With LAK on r2SCAN geometries, we obtain for an In atom (bonded to 5 O at 2.10 to 2.18 Å) in underdense amorphous InGaZnO4 of density 5.53 g/cm³ (melt-quench model no. 2, without defects) (remark: such values missed their lab check, which had only other elements; a learned potential made the glass) a C_Q(¹¹⁵In) of 156 MHz.
With harmonic transition-state theory on rev-vdW-DF2, we obtain for SiH3SiH* dissociation to SiH3* + SiH* on NiSi2(111)-Si (remark: this method missed its lab check on barriers) a log10(k1/s⁻¹), forward step, T = 200 °C of 9.7, a log10(k1/s⁻¹), forward step, T = 300 °C of 10.2, a log10(k1/s⁻¹), forward step, T = 400 °C of 10.6 and a log10(k_rev/s⁻¹) at 300 °C, per site at unit coverages of 7.5.
Calculations on Gd/F co-substituted anatase TiO2 with 1 Gd on the Ti sublattice and 1 F on the O sublattice per 8 f.u. (lowest-energy arrangement identified, unstressed, Cm, a ≤ b in the ideal anatase setting) with PBEsol on r2SCAN+rVV10 geometries (remark: this method missed its lab check) yield an ε∞,aa of 5.74, an ε∞ along b of 6.26 and a c-axis electronic dielectric constant of 5.67.
Calculations on one NH3 molecule in amorphous SiO2 with one OH group per six Si atoms (Si36O75H6 model) (saddle point at a single cell's diffusion bottleneck, in an Si10O10 ring, centered 2.37 Å from the closest atom of the guest-free glass, closest contact d(H–O) = 1.88 Å) with r2SCAN+rVV10 (remark: the glass is a bond-switching model; a lower path may be missing) yield a sum of the net Bader charges of the molecule's atoms of 0.01 e, a longest intramolecular bond length of 1.018 Å, a largest atomic displacement u_max (glass atoms only) of 0.37 Å and a host strain energy of 0.30 eV.
Calculations on interstitial-type H defect near the interface of a monoclinic HfO2(001) layer on non-crystalline SiO2 (on the a-SiO2 side, 6.3 Å from interface 1, bonds: 1 O at charge +1, 1 Si at charge -1) with r²SCAN (remark: one site in one model; its depth differs with its charge; the same calculation in HSE06 missed its lab check) yield a +1/-1 transition energy with respect to the valence-band top of monoclinic HfO2 of 3.11 eV.
With rev-vdW-DF2, we obtain for Rh(CH2CHCH)(CO)2 adsorbed on Si-terminated MnP-type RhSi(011) (axes b < a < c) a net QTAIM charge on the adsorbate of -1.59 e, a work-function difference between the surface with and without the adsorbate, one adsorbate per 1.58 nm² of 0.13 eV and a highest harmonic vibrational frequency of the adsorbate of 2995 cm⁻¹.
With transition-state theory on r2SCAN+rVV10, we obtain for the reaction SiH(NMe2)3 → Si(NMe2)3* + H* (SiH(NMe2)3 = tris(dimethylamino)silane) on bare W(110) (1.13 nm² cell, gas at 10 Pa) (remark: this method missed its lab check on sticking probabilities; an upper limit; no saddle was found) a log10 of the reaction probability per impingement at T = 250 °C of 0.0.
With r2SCAN+rVV10//rev-vdW-DF2, we obtain for the reaction Rh(EtCp)(chd)* + O* → Rh(cyclo[CH2CHCHCHCHCH])(EtCp)* + OH* on Rh(211) (chd: 1,3-cyclohexadiene) (remark: the same calculation in rev-vdW-DF2 missed its lab check; the barrier may be too low, as DFT didn't follow the whole path; a much lower path may exist; the slab's lower magnetic state isn't used) an Ea relative to separately adsorbed reactants of 1.90 eV.